According to optB88-vdW, ScLa5As6 in C2/m, monoclinic has a calculated band gap of 0.00 eV.